At the rigid-ion Morse (force field) level, SnGeSi$_{2}$O$_{8}$ (P1) shows a bulk modulus of 3 GPa.
At the DFT (PBEsol) level, HfZr2TiN4 (P2/m) shows a bulk modulus of 274 GPa.
According to PET-MAD-S 1.6 (machine-learned potential), NbV$_{2}$C$_{3}$ (Immm) has a bulk modulus of 249 GPa.
According to r2SCAN meta-GGA, diamond-cubic germanium has a bulk modulus of 71 GPa. In the lab, it shows a bulk modulus of 77.8 GPa (single crystal, 298 K, from single-crystal stiffnesses).
According to PET-OMat-S (machine-learned potential), Co2PtAl (Pmmm) has a bulk modulus of 173 GPa.
According to MACE-MPA-0+D3(BJ) (machine-learned potential), In$_{4}$Sb$_{3}$P (P-43m) has a bulk modulus of 48 GPa.
According to PBE+D3(BJ), La$_{3}$YGe$_{2}$I$_{4}$ (Pm) has a bulk modulus of 25 GPa.
According to PET-MAD-S 1.6 (machine-learned potential), InAlS$_{3}$ (R32) has a bulk modulus of 92 GPa.